{"formula": "(001)-oriented RuV3 surface", "sg": "Cmcm, no. 63", "case": "8.4 Å film", "xc": "DFT-r2SCAN", "mean density of states in a window of roughly ±0.2 eV centred on EF [states/eV per atom]": 0.998}
{"formula": "(001)-oriented ordered In0.5GaAl0.5O3 surface", "sg": "C2/c, no. 15", "case": "10.4 Å film", "xc": "DFT-HSE06", "avg. NN distance rNN [angstrom]": 1.838, "film thickness (nucleus to nucleus) [angstrom]": 9.699, "shortest interatomic distance [angstrom]": 1.728}
{"formula": "InGa2P3", "sg": "C2", "case": "neutral In interstitial, 36-atom cell, from the pure elements", "xc": "DFT-HSE06", "remark": "doubtful: it includes the strain energy of another functional's geometry", "E_form [eV]": 4.59}
{"formula": "(100)-oriented GaNi7As2 surface", "sg": "I4/mmm, no. 139", "case": "3.6 Å film", "xc": "DFT-HSE06", "remark": "doubtful: the cells may differ in a second way, such as a distortion that only some of them made, so their differences needn't come from the stated change", "mean density of states in a window of roughly ±0.2 eV centred on EF [states/eV per atom]": 0.278}
{"formula": "Al4Mg8Ba", "sg": "I4/mmm, no. 139", "case": "neutral missing Mg atom (10-fold site), 52-atom cell, from the pure elements", "xc": "DFT-PBEsol", "remark": "doubtful", "E_form [eV]": 0.95}
{"formula": "Zn7SSe6", "sg": "Imm2, no. 44", "case": "neutral S on the Se site (site 2 of 3), 28-atom cell, from the pure elements", "xc": "DFT-r2SCAN", "E_form [eV]": -0.24}
{"formula": "(010)-oriented SnPb4Se2Te3 surface", "sg": "Imm2, no. 44", "case": "12.6 Å film", "xc": "DFT-HSE06", "surface energy [J m-2]": 0.09}
{"formula": "AlB2-type niobium diboride", "sg": "P6/mmm, no. 191", "case": "Ga-for-Nb substitution, 6.25% Ga", "xc": "HSE12", "mean density of states in a window of roughly ±0.4 eV centred on EF [states/eV per atom]": 0.270}